Formula	Case	Theory	Remark	Result
hydroxylated anatase TiO2(001) surface (4.7 terminal OH/nm²)	surface O atom (bonded to H and Ti, and to Ti of the adsorbate; 0.4 Å above the adsorbate-free surface's top heavy atom) beside the adsorbed product of the step O-Ti(OMe)3* + H2O → O-Ti(OH)(OMe)2* + MeOH (earlier: Ti(OMe)4 monomer binds at O-H and loses OMe as MeOH), coverage 0.78 per nm²	PBEsol ΔSCF on r2SCAN+rVV10 geometries	its lab check passed, but had no case like this; the real surface's full reconstruction is left out; the product may have lower forms	binding energy E_b of the oxygen 1s level with respect to the vacuum level of the surface without adsorbates (calibrated to one measured line) 537.58 eV; ΔE_B(O 1s) relative to the substrate line 1.89 eV
pristine Ir(111)	O atom (bonded to C; O-C 1.14 Å; one of 2 alike) of intact adsorbed dicobalt hexacarbonyl tert-butylacetylene, coverage 0.63 per nm²	PBEsol ΔSCF on r2SCAN+rVV10 geometries	its lab check passed, but had no case like this; partly dissociated, with a bond stretched by over 18%; at best metastable, as a reacted form is lower; a charge-transfer final state, so the main line may lie higher	binding energy of the O 1s photoemission line (zero at the Fermi level, calibrated using one measured line) 532.33 eV
hexagonal La2O3 with a bare (0001) surface	surface O atom (bonded to 4 La; 0.9 Å below the adsorbate-free surface's top heavy atom) beside reacted SiMe3Cl (split into C3H9Si (on O) and Cl (on La)), coverage 0.83 per nm²	r2SCAN ΔSCF on r2SCAN+rVV10 geometries	its lab check passed, but had no case like this; other products may be lower; a little less sure, as it converged slowly	binding energy E_b of the oxygen 1s level with respect to the vacuum level of the surface without adsorbates (calibrated to one measured line) 533.05 eV
monoclinic HfO2(-111) fluorinated to 18.3 F atoms/nm²	O atom (bonded to Mo) of intact adsorbed MoOCl4, coverage 0.76 per nm²	PBEsol ΔSCF on r2SCAN+rVV10 geometries	its lab check passed, but had no case like this; the surface is metastable, as it has a lower form	binding energy E_b of the oxygen 1s level with respect to the vacuum level of the surface without adsorbates (calibrated to one measured line) 537.94 eV; ΔE_B(O 1s) relative to the substrate line 0.10 eV
hydroxylated wz-ZnO(0001) (5.6 μ-OH nm⁻²)	surface O atom (bonded to H and 2 Zn; donating an H bond to O; 0.2 Å above the adsorbate-free surface's top heavy atom) beside intact adsorbed H2S, coverage 0.92 per nm²	r2SCAN ΔSCF on r2SCAN+rVV10 geometries	its lab check passed, but had no case like this; the slab has an unscreened polarization field; the slab's own field lowers the top's lines by roughly 0.2 eV against the substrate's; at best metastable, as a reacted form is lower; a bond of the surface opens	binding energy E_b of the oxygen 1s level with respect to the vacuum level of the surface without adsorbates (calibrated to one measured line) 533.44 eV; ΔE_B(O 1s) relative to the substrate line 0.16 eV; O 1s BE shift from the substrate line (initial-state part only) -0.65 eV
pristine Mo(110)	O atom (bonded to C and Si, and to Mo of the surface; one of 3 alike) of intact adsorbed Si(nPr)(OMe)3, coverage 0.65 per nm²	r2SCAN ΔSCF on r2SCAN+rVV10 geometries	its lab check passed, but had no case like this; at best metastable, as a reacted form is lower	binding energy of the O 1s photoemission line (zero at the Fermi level, calibrated using one measured line) 533.52 eV
hydroxyl-covered (0001) face of alpha-Al2O3 bearing 15.3 bridged OH groups per square nanometre	surface O atom (bonded to H and 2 Al, and to Al of the adsorbate; 0.1 Å above the adsorbate-free surface's top heavy atom) beside the adsorbed product of the step O-H* + O-AlMe2* → (O)2AlMe* + CH4 (earlier: AlMe3 monomer binds at O-H and loses Me as CH4), coverage 0.73 per nm²	HSE06 ΔSCF on r2SCAN+rVV10 geometries	its lab check passed, but had no case like this; the product may have lower forms	binding energy E_b of the oxygen 1s level with respect to the vacuum level of the surface without adsorbates (calibrated to one measured line) 537.15 eV; ΔE_B(O 1s) relative to the substrate line 2.99 eV
amorphous InGaZnO4 with 6.9 OH groups/nm²	surface O atom (bonded to Ga and In, and to Zr of the adsorbate; 0.5 Å below the adsorbate-free surface's top heavy atom) beside the adsorbed product of the step O-H* + O-Zr(C5H5)(NMe2)2* → (O)2Zr(C5H5)(NMe2)* + HNMe2 (earlier: ZrCp(NMe2)3 binds at O-H and loses NMe2 as HNMe2), coverage 0.86 per nm²	r2SCAN ΔSCF on r2SCAN+rVV10 geometries	its lab check passed, but had no case like this; one small patch, and a learned potential made the glass; the surface is metastable, as it has a lower form; the product may have lower forms	binding energy E_b of the oxygen 1s level with respect to the vacuum level of the surface without adsorbates (calibrated to one measured line) 535.20 eV; ΔE_B(O 1s) relative to the substrate line 0.66 eV; O 1s BE shift from the substrate line (initial-state part only) 0.49 eV; O 1s core-level shift from the substrate line (final-state part only) 0.17 eV
α-cristobalite SiO2(101) surface with 4.9 single silanol groups per nm²	O atom (in C4H11O2Si; bonded to C and Si; accepting an H bond from O; one of 2 alike) of the adsorbed product of the step O-Si(OEt)3* → O-SiH(OEt)2* + MeCH=O (earlier: Si(OEt)4 binds at O-H and loses OEt as EtOH), coverage 0.61 per nm²	r2SCAN ΔSCF on r2SCAN+rVV10 geometries	its lab check passed, but had no case like this; the product may have lower forms	binding energy E_b of the oxygen 1s level with respect to the vacuum level of the surface without adsorbates (calibrated to one measured line) 538.28 eV; ΔE_B(O 1s) relative to the substrate line 0.31 eV; O 1s BE shift from the substrate line (initial-state part only) 0.38 eV; O 1s core-level shift from the substrate line (final-state part only) -0.07 eV
4H-SiC(0001) surface whose top silicon atoms each carry one chemisorbed OH	surface O atom (bonded to Si, and to Si of the adsorbate; level with the adsorbate-free surface's top heavy atom) beside the adsorbed product of the step O-H* + SiH3(NiPr2) → O-SiH3* + HNiPr2, coverage 1.02 per nm²	r2SCAN ΔSCF on r2SCAN+rVV10 geometries	its lab check passed, but had no case like this; an idealized termination; the product may have lower forms	binding energy E_b of the oxygen 1s level with respect to the vacuum level of the surface without adsorbates (calibrated to one measured line) 536.48 eV
monoclinic HfO2(010) sandwiched between W(110) electrodes with 5.6 additional O atoms/nm²	O atom (bonded to 3 Hf at 2.04 to 2.09 Å; 3.0 Å from the defect's centre; 4.4 Å into the monoclinic HfO2(010) from the electrode's outer plane) at Si on Hf's site (2.0 Å into the monoclinic HfO2(010) from the electrode's outer plane) in a stack	LAK ΔSCF on r2SCAN geometries	atoms' shifts narrowly missed their lab check; one small model of the interface; includes a wider rearrangement of the stack; the oxide's binding energies are probably too high	O 1s CEBE (zero at E_F, scale calibrated to one measured line) 530.72 eV
bare (110) face of InP	O atom (bonded to H and O) of intact adsorbed H2O2, coverage 0.68 per nm²	r2SCAN ΔSCF on r2SCAN+rVV10 geometries	its lab check passed, but had no case like this; at best metastable, as a reacted form is lower; less sure, as electrons probably drifted into a level that the hole pulls down	binding energy E_b of the oxygen 1s level with respect to the vacuum level of the surface without adsorbates (calibrated to one measured line) 537.83 eV